{"compound": "Cu2 Mn1 Si1 Te4", "space_group": "I4̄2m, #121", "system": "at a temperature of 600 K", "method": "r2SCAN+rVV10", "cubic forces at classical thermal displacements percent of harmonic": 30, "four phonon percent of heat carrying phonons scattering": 28, "tunnelling percent of conductivity": 4}
{"compound": "Ti2Sn3O10", "space_group": "Cmm2", "system": "at 600 K", "method": "r2SCAN", "cubic forces at classical thermal displacements percent of harmonic": 20, "four phonon percent of heat carrying phonons scattering": 23, "tunnelling percent of conductivity": 38}
{"compound": "AgMnCrS4", "space_group": "Imma", "system": "at 300 K", "method": "r2SCAN", "cubic forces at classical thermal displacements percent of harmonic": 18, "four phonon percent of heat carrying phonons scattering": 7, "tunnelling percent of conductivity": 4}
{"compound": "epsilon-Fe₂O₃", "system": "at a temperature of 600 K", "method": "r2SCAN+U", "cubic forces at classical thermal displacements percent of harmonic": 23, "four phonon percent of heat carrying phonons scattering": 27, "tunnelling percent of conductivity": 45}